| Compound | Space group | System | Method | Remark | net spin moment [μB per atom] | experimental value |
|---|---|---|---|---|---|---|
| zircon-type GdVO4 | - | (110) facet, film thickness 10.3 Å | DFT-PBE | - | 1.17 | - |
| CaMgMn3O8 | Cm | - | DFT-r2SCAN | - | 0.69 | - |
| FeNiB | Ima2 | - | DFT-r2SCAN | - | 0.89 | - |
| Co2Cu2Al | Imm2 | (110) facet, film thickness 8.3 Å | DFT (LDA) | - | 0.52 | - |
| NiFe | - | (001) film, about 9 Å thick ({10-10} on the underlying hexagonal axes), with Ru for the outermost Fe | DFT-PBEsol | - | 1.16 | - |
| CaMn2PAs | P3m1 | (11-20) facet, film thickness 3.7 Å | DFT-r2SCAN | - | 1.39 | - |
| B20 MnSi | P213 | - | DFT-PBE | - | 0.49 | saturation moment per atom 0.2 μB (magnetization measurement) |
| GdYGe2 | Amm2 | - | DFT-r2SCAN | - | 1.85 | - |
| CoNi4 | C2/m | (001) facet, film thickness 5.2 Å | DFT-r2SCAN | - | 0.97 | - |
| TaMo | - | (100) slab, around 10 angstroms thick, outermost tantalum swapped out for tungsten | vdW-DF-cx | doubtful | 0.14 | - |
| Cs2MnHF5 | I4mm | - | revPBE | - | 0.33 | - |
| NbVO4 | I41md | - | DFT-HSE06 | - | 0.33 | - |
| CoSb2Te4 | R-3m | 2D slab, 2 monolayers | optB88-vdW | - | 0.15 | - |
| CoCrS2Br2 | Pmm2 | - | rVV10 | - | 0.50 | - |
| Mn2AlSb | P21 | (001) facet, film thickness 4.9 Å | DFT-PBE | - | 1.54 | - |
| MgZn2O3 | - | (010) slab, slab thickness ca. 15 Å, Miller indices {110} in the underlying cubic lattice, Cu substitution at the outermost Zn positions | DFT-r2SCAN | - | 0.11 | - |
| MnFe6 | C2/m | (100) surface, 13.1 Å film | DFT-PBEsol | - | 2.12 | - |
| Ru2CoCuAl2 | Cmmm | (100) surface, 4.1 Å film | DFT-r2SCAN | - | 0.59 | - |
| FeNiTlTeS | C2221 | - | DFT-PBEsol | not the ground state | 0.41 | - |
| MgNiO2 | R-3m | (11-20) surface, 7.4 Å film | DFT-PBE | - | 0.40 | - |
| NbMnGe4 | C2/m | (100) facet, film thickness 12.6 Å | DFT-PBE | - | 0.33 | - |
| VSnS4 | C2/m | 2D slab, 1 ML | PW91 | - | 0.11 | - |
| NiAs-type FeTe | - | (10-10) facet, film thickness 10.7 Å | DFT-PBE | - | 1.02 | - |
| CdO | - | (10-10) slab, around 12 angstroms thick, outermost cadmium swapped out for copper | DFT-r2SCAN | - | 0.12 | - |
| CuNi | P4/mmm | (110) surface, 7.0 Å film | DFT-PBE | - | 0.28 | - |
| Cr3Si | Fm-3m | - | DFT-PBEsol | - | 0.24 | - |
| Ni3Ga | Pm-3m | - | DFT-PBEsol | - | 0.18 | Ni3Ga (Pm-3m): saturation moment per atom 0.122 μB (doped with 1 at.% Fe; printed per Fe atom, magnetization) |
| Co3ZnF8 | P2/m | - | LDA+U | - | 0.75 | - |
| MgFeClI2Br | - | sheet | DFT-HSE06 | - | 0.67 | - |
| TiV3O8 | P2/m | - | DFT-PBE | - | 0.25 | - |
| Mo2Fe | - | (001) slab, slab thickness ca. 13 Å, Miller indices {110} in the underlying cubic lattice, W substitution at the outermost Mo positions | DFT-PBE | - | 0.68 | - |
| beta-FeB | Pnma | (001) facet, film thickness 7.9 Å | DFT-PBEsol | - | 0.82 | - |